| compound | space group | system | functional | remark | result |
|---|---|---|---|---|---|
| trigonal Li₂PdBr₆ | #162 | - | rVV10 | - | CBM effective mass 1.79 m_e |
| monoclinic Ag₂AsS₃ | #8 | point defect Cl_S (next to 2 Ag and 2 As), 1 in 15 | DFT-HSE06 | doubtful: the cell isn't fully relaxed | substitution energy -1.47 eV |